{"compound": "HfZrH₄", "space_group": "R3̄m, no. 166", "method": "PET-MAD-S 1.6 (machine-learned potential)", "modulus of rigidity (Hill average) [GPa]": 25.26, "Hill-averaged Young's modulus [GPa]": 70.13, "elastic stiffness c11 [GPa]": 159.7, "elastic stiffness c12 [GPa]": 86.08, "elastic stiffness c13 [GPa]": 69.24, "elastic stiffness c33 [GPa]": 173.8}